formula	case	theory	remark	shortest Ti-Ni distance [Å]	shortest Ti-Al distance [Å]	Bader charge of the Ti solute [e]	expansion normal to the boundary, relative to the clean one [Å]
Ti substituting for Ni at the Σ9 (221)[1-10] symmetric tilt grain boundary in CsCl-type NiAl	4.06 solute atoms per nm²	r2SCAN	a lower structure may exist	2.52	2.61	1.04	0.26